First-principles data

crystal; space group; functional; mean density of states in a window of roughly ±0.2 eV centred on EF [states/eV per atom]
hexagonal Ti₄InMgC₂; P6̄m2; OFR2; 0.575